Computed values

Al2N4W (R-3) / r2SCAN / ρ 5.36 g/cm3 / E_compound − E_competing phases 54 meV per atom / energy of cohesion 5.98 eV/atom
CaGeTe2 (Pm) / r²SCAN+rVV10 / ρ 5.01 g/cm3 / E_compound − E_competing phases 47 meV per atom / energy of cohesion 3.77 eV/atom
AgNiSr (P21/m) / r2SCAN / ρ 5.73 g/cm3 / E_compound − E_competing phases 28 meV per atom / energy of cohesion 3.27 eV/atom / electronic DOS g(E_F) 0.72 per eV per atom
Co2GeO6Sr (P63/m) / r²SCAN+U / ρ 5.09 g/cm3 / E_compound − E_competing phases -17 meV per atom
TaCO4 (R-3m) / r²SCAN+rVV10 / ρ 4.82 g/cm3 / E_compound − E_competing phases 79 meV per atom / energy of cohesion 6.84 eV/atom
CMn5P2 (Pnma) / r²SCAN+rVV10 / ρ 6.37 g/cm3 / E_compound − E_competing phases 42 meV per atom / energy of cohesion 4.43 eV/atom / electronic DOS g(E_F) 0.07 per eV per atom
Mo3N6Y2 (Pbcn) / r2SCAN / ρ 7.06 g/cm3 / energy of cohesion 6.12 eV/atom
ScVMoO7 (P-1) / r²SCAN+rVV10 / ρ 3.37 g/cm3 / E_compound − E_competing phases 46 meV per atom / energy of cohesion 6.21 eV/atom